At the GGA-PBEsol level, Au2SnSb (R-3m) (-0.75% biaxial strain in the (11-20) plane) shows a lowest q = 0 optical phonon frequency ν$_{opt}$ (minus sign if imaginary) of 79.63 cm⁻¹.
At the LDA level, Sc2GeSe4 (C2/m) shows a lowest q = 0 optical phonon frequency ν$_{opt}$ (minus sign if imaginary) of 68.03 cm⁻¹.
According to r²SCAN, rhombohedral CsAuF$_{6}$ (cesium hexafluoroaurate(V)) (R$\bar{3}$) has a lowest q = 0 optical phonon frequency ν$_{opt}$ (minus sign if imaginary) of 64.55 cm⁻¹, an average high-frequency dielectric constant of 2.434, an orientationally averaged refractive index in the long-wavelength limit of 1.560 and an optical anisotropy Δn (n$_{e}$ − n$_{o}$) of 0.015.
At the PET-OMat-S (machine-learned potential) level, trigonal Ir$_{6}$CoFe$_{2}$ (P$\bar{3}$1m) shows a lowest q = 0 optical phonon frequency ν$_{opt}$ (minus sign if imaginary) of 81.02 cm⁻¹.
At the GGA-PBEsol level, TaFePtPd (I-4m2) (+2% biaxial strain in the (001) plane, other dimensions held) shows a lowest q = 0 optical phonon frequency ν$_{opt}$ (minus sign if imaginary) of 105.4 cm⁻¹.
According to GGA-PBEsol, tetragonal RhReZr$_{2}$ (P4/mmm) has a lowest q = 0 optical phonon frequency ν$_{opt}$ (minus sign if imaginary) of 120.2 cm⁻¹.
At the GGA-PBEsol level, hexagonal CaP (calcium monophosphide) (P$\bar{6}$m2) shows a lowest q = 0 optical phonon frequency ν$_{opt}$ (minus sign if imaginary) of 183.9 cm⁻¹, an average lattice thermal conductivity at 300 K of 7.518 W/(m K), a lattice thermal conductivity perpendicular to the c axis at 300 K of 8.126 W/(m K), a c-axis lattice thermal conductivity at 300 K of 6.303 W/(m K) and an isotopically pure lattice thermal conductivity κ$_{pure}$ at 300 K, averaged over x, y and z of 7.647 W/(m K).
At the r2SCAN+D3(BJ) level, rhombohedral GaSF (R3m) (external pressure of 2 GPa) shows a lowest q = 0 optical phonon frequency ν$_{opt}$ (minus sign if imaginary) of 111.5 cm⁻¹.